Crystal, Space group, System, Method, Remark, Result, lab value
bare m-HfO2(-111) surface, -, "one impact of a neutral 35 eV Ar atom, incident along the normal, aimed at a point 0.1 Å from the highest Hf atom, on a line that passes 1.69 Å from O at the top and 0.10 Å from Hf 0.9 Å below the top, slab at 0 K, at the moment of the greatest force on the projectile", r2SCAN+rVV10 on r2SCAN geometries, "not checked against measurements; one trajectory, not a mean", potential energy relative to the slab at rest and the projectile at infinity 28.57 eV, -
W, Im-3m, "Ag_W at the 1/2⟨111⟩ screw dislocation, slip vector 1/2⟨111⟩, line sense along ⟨111⟩, one defect per 8.2 Å of dislocation length", DFT (PBEsol), the same calculation in r2SCAN missed its lab check, "segregation energy to the dislocation, sign chosen so that positive means attraction 1.04 eV", -
a shorted capacitor of tetragonal (P4mm) PbTiO3 (001) between SrO-ended SrMoO3(001) electrodes, -, "17 cation planes thick, ending in TiO2, cubic perovskite SrMoO3 strained to fit the film, abrupt single-domain model, planes counted from the interface that the polarization points away from", r2SCAN+rVV10, not checked against measurements, cation ⟨q_Bader⟩ in cation layer 13 2.29 e; cation ⟨q_Bader⟩ in cation layer 14 1.43 e; cation ⟨q_Bader⟩ in cation layer 15 2.27 e; cation ⟨q_Bader⟩ in cation layer 16 1.42 e; cation ⟨q_Bader⟩ in cation layer 17 2.24 e, -
wurtzite GaN, P63mc, "Co_i, charge +1, spin 1, about C3v symmetry, nucleus: N with 4 Ga at 1.94 to 2.06 Å and 1 Co at 2.13 Å, 2.13 Å from the atom with the most spin, mean of 3 alike", hybrid DFT (HSE06), -, smallest-magnitude principal value of the ¹⁴N hyperfine tensor 4.97 MHz; nitrogen-14 hyperfine interaction tensor eigenvalue with the middle absolute value 5.23 MHz; largest-magnitude principal value of the ¹⁴N hyperfine tensor 7.70 MHz; core polarisation term of the ¹⁴N isotropic HFCC -0.09 MHz, -
the reaction Al(CH3)2Cl2* + TaCl4* → Ta(CH3)Cl4* + Al(CH3)Cl2* on Al-terminated Al3Ta(110), -, -, harmonic transition-state theory on r2SCAN+rVV10//rev-vdW-DF2, "the same calculation in rev-vdW-DF2 missed its lab check on barriers; the saddle is only one stage's, and another may be higher; DFT didn't follow the whole path; further bonds break past the saddle", "log10 kb (s⁻¹ per site, unit coverages) at 300 °C -7.3", -
4H-SiC, -, "S_C, C(h) site, total magnetization 1 μ_B (q = +1) and 0 μ_B (q = 0)", HISS, this method missed its lab check, E(+1/0) - E_VBM 3.18 eV; E_CBM - E(+1/0) 0.50 eV, "SiC (4H, P63mc): defect level below the conduction band 275 meV (for S, donor, shallower level, assigned to hexagonal site, Hall effect), defect level below the conduction band 410 meV (for S, donor, cubic site (assignment uncertain), Hall effect)"
AuAl, P21/m, "jump of one host Au atom into a neighboring Au vacancy, 3.1 Å jump with fractional vector -0.12, 0, -0.48, from the 2e Au site whose nearest neighbor is Al at 2.61 Å to the 2e Au site whose nearest neighbor is Al at 2.59 Å, cell with β = 92°", PBEsol + a wind-force scattering model, the same calculation in r2SCAN missed its lab check, "electromigration wind-force coefficient K, Z*_wind × ρ, with j parallel to the jump vector (negative = force in the direction of electron flow) -57 μΩ-cm", -
decomposition of chemisorbed or physisorbed SiF2I to surface-bound SiFI and F on Ni/Si-terminated NiSi(111), -, -, harmonic transition-state theory on optB88-vdW//rev-vdW-DF2, the same calculation in rev-vdW-DF2 missed its lab check on barriers; the surface itself rearranges; an adsorbate has partly split, "log10 kb (s⁻¹ per site, unit coverages) at 300 °C 2.2", -
gaseous CFClI2, -, name: chlorofluorodiiodomethane, ωB97M-V//ωB97X-D3(BJ), -, energy change of the cation on relaxation from the neutral geometry (with rearrangement) -0.33 eV; ΔE for anion relaxation from the neutral equilibrium structure -0.83 eV, -
gaseous RhCp(SMe2), -, name: (cyclopentadienyl)(dimethyl sulfide)rhodium, ωB97M-V//ωB97X-D3(BJ), not checked against measurements; a ground state's spin is unsure, IE_v 6.03 eV; IP_ad 5.78 eV; EA_vert 0.19 eV; adiabatic electron affinity Eea 0.61 eV, -
"breakup of surface-bound SiFI2 into surface-bound SiI2 and F fragments on (021)-oriented, Si-terminated C49 TiSi2 (crystal axes chosen so that a < c < b)", -, -, harmonic transition-state theory on rev-vdW-DF2, "this method missed its lab check on barriers; an adsorbate has partly split; the surface itself rearranges; only an estimate, as no saddle converged", "log10 kb (s⁻¹ per site, unit coverages) at 300 °C 5.0", -
gas-phase dissociative electron attachment e⁻ + MeSO3H → SO2(OH) + CH3⁻, -, parent molecule: methanesulfonic acid, B2GP-PLYP-D3(BJ)//ωB97X-D3(BJ), not checked against measurements, thermodynamic threshold energy at 0 K 3.24 eV, -